[HSE06] Ag4Pt4ScY3 [Cm]: ΔEf = -0.89 eV/atom
[r²SCAN] Ga2Ru8TaZr5 [P2/m]: ΔEf = -0.69 eV/atom
[r2SCAN+SOC] IrPt2S6 [C2/m], sheet, 1 layer (remark: doubtful: it includes the strain energy of another functional's geometry): ΔEf = -0.41 eV/atom
[PBEsol] Ir5Ta4 [I4/mmm]: ΔEf = -0.57 eV/atom
[HSE06] NbRbCl6 [R-3] (remark: doubtful: it includes the strain energy of another functional's geometry): ΔEf = -1.57 eV/atom
[HSE06] Na8Mo2N4S3O [P1]: ΔEf = -0.83 eV/atom
[PET-OMat-S (machine-learned potential)] Zn2IrCa [Cmcm]: ΔEf = -0.36 eV/atom
[HSE06] GaAgSc [P-6m2]: ΔEf = -0.48 eV/atom
[MACE-MPA-0 (machine-learned potential)] Co5Ga4Al [P4/mmm]: ΔEf = -0.36 eV/atom
[r2SCAN+D3(BJ)] Pt2SSe2Te [Cm]: ΔEf = -0.43 eV/atom
[MACE-MPA-0 (machine-learned potential)] NbTi2Sb [P4/mmm]: ΔEf = -0.33 eV/atom
[r2SCAN+SOC] Pd2Au3CuSn6 [C2/m] (remark: doubtful: it includes the strain energy of another functional's geometry): ΔEf = -0.25 eV/atom
[mBEEF] NiIrY2 [Fm-3m] (remark: doubtful: it includes the strain energy of another functional's geometry): ΔEf = -0.62 eV/atom
[LDA] PdY2Ca [P4/mmm] (remark: doubtful: it includes the strain energy of another functional's geometry): ΔEf = -0.33 eV/atom
[HSE06] GaCuAu4 [Cmmm] (remark: doubtful: it includes the strain energy of another functional's geometry): ΔEf = -0.11 eV/atom
[PET-MAD-S 1.6 (machine-learned potential)] Pb6S2TeSe3 [C2]: ΔEf = -0.65 eV/atom
[r2SCAN-L] Ir2Ba2BGe2 [C2/m] (remark: doubtful: it includes the strain energy of another functional's geometry): ΔEf = -0.69 eV/atom
[SevenNet-0 (machine-learned potential)] SrS3 [Aea2] (remark: doubtful: it relaxed to a cell whose proportions differ from the given one's by over 8%): ΔEf = -1.02 eV/atom
[PBEsol] PtAu4Cu5 [P4/mmm]: ΔEf = -0.08 eV/atom
[LDA] Mn4VFeGe2N2 [I422] (remark: doubtful: it includes the strain energy of another functional's geometry): ΔEf = -0.32 eV/atom
[MS-PBEl] Zn6CdO7 [C2] (remark: doubtful: it includes the strain energy of another functional's geometry): ΔEf = -1.24 eV/atom
[r2SCAN+rVV10] PbPd6ScGe [P-6]: ΔEf = -0.51 eV/atom
[PET-OMat-S (machine-learned potential)] Ag2Sb2SeS5 [Cm]: ΔEf = -0.10 eV/atom
[r2SCAN+rVV10] SnZr3N [Cmcm]: ΔEf = -1.20 eV/atom
[r2SCAN+rVV10] Co3Ni [R-3m] (remark: doubtful: it includes the strain energy of another functional's geometry): ΔEf = -0.01 eV/atom
[PBEsol] Lu4Te3S4 [C2/m]: ΔEf = -1.64 eV/atom
[vdW-DF2] Cd3Mg2STe4 [Cm] (remark: doubtful: it includes the strain energy of another functional's geometry): ΔEf = -0.73 eV/atom
[HSE06] Co3MoNb3 [P6mm]: ΔEf = 0.20 eV/atom
[PBEsol] Au2Pd6V [C2/m]: ΔEf = -0.15 eV/atom
[r²SCAN] Ni2Ti2ZrHf3 [I4mm]: ΔEf = -0.18 eV/atom
[PBEsol] FeFr3F6 [Fm-3m]: ΔEf = -2.51 eV/atom
[PBEsol] SrNiS2O [Cmcm]: ΔEf = -1.19 eV/atom